Computed values

Q: What does LDA give for wurtzite AlAs?
A: The unit-cell parameter a is 3.982 Å and the unit-cell edge length c is 6.548 Å.

Q: What does GGA-PBEsol give for a Br-for-Te substitution in ordered ZnS0.5Te0.5 (space group #160) (1 out of 7)?
A: The unit-cell parameter a is 4.052 Å, the unit-cell edge length c is 19.87 Å, the average nearest-neighbor distance at the 4-coordinate dopant site is 2.691 Å and the volume change per atom is 0.686 %.

Task: estimate the LDA result for Pt3Li3ZnSn (space group #25).
Answer: unit-cell parameter a 4.347 Å, b 5.565 Å, unit-cell edge length c 4.754 Å, density ρ 11.41 g cm⁻³, average nearest-neighbor distance 2.643 Å and average distance between Sn and its 12 nearest neighbours 2.738 Å

Task: estimate the r²SCAN result for Mg2CdZn2O5 (space group #160).
Answer: unit-cell parameter a 3.277 Å and unit-cell edge length c 40.81 Å